Task: estimate the RPBE result for Ge-doped Σ7 (321)[-111] symmetric tilt grain boundary in bcc Mo (one impurity atom per 0.93 nm²) (remark: the same calculation in r2SCAN missed its lab check).
Answer: segregation energy from a substitutional site in bulk Mo (negative if bound) (most stable site) -0.82 eV